ThAs2 (P4/nmm) by r²SCAN+rVV10 => mass density 8.83 g/cm^3, E$_{compound}$ − E$_{competing}$ phases 13 meV per atom, cohesive energy per atom 5.41 eV per atom, density of states at the Fermi level 0.30 per eV per atom
BiTe (P-3m1) by PBEsol => mass density 8.31 g/cm^3, density of states at the Fermi level 0.02 per eV per atom; vs experimental value: density = 8.23 g/cm³ (tsumoite, calculated from X-ray cell)
MgCdPb (P4mm) by r2SCAN => mass density 7.76 g/cm^3, E$_{compound}$ − E$_{competing}$ phases 46 meV per atom, cohesive energy per atom 1.91 eV per atom, density of states at the Fermi level 0.42 per eV per atom
CCaN$_{2}$ (P6$_{3}$/mmc, hexagonal) by PBEsol => mass density 2.33 g/cm^3; vs experimental value: CCaN2 (trigonal, R-3m): density = 2.29 g/cm³ (293 K)
KNaO$_{3}$Ti (Cmcm, orthorhombic) by r²SCAN+rVV10 => mass density 3.08 g/cm^3, E$_{compound}$ − E$_{competing}$ phases 6 meV per atom, cohesive energy per atom 5.30 eV per atom
KNb$_{2}$S$_{4}$ (Pmm2, orthorhombic) by r2SCAN => mass density 3.69 g/cm^3, cohesive energy per atom 5.08 eV per atom, density of states at the Fermi level 0.371 per eV per atom
Na$_{2}$Sb$_{4}$Zn (I$\bar{4}$2d, tetragonal) by PBE => mass density 4.52 g/cm^3, E$_{compound}$ − E$_{competing}$ phases 37 meV per atom, cohesive energy per atom 2.20 eV per atom
LiLa2TaO6 (P21/c) by r2SCAN => mass density 7.21 g/cm^3, E$_{compound}$ − E$_{competing}$ phases 3 meV per atom, cohesive energy per atom 6.84 eV per atom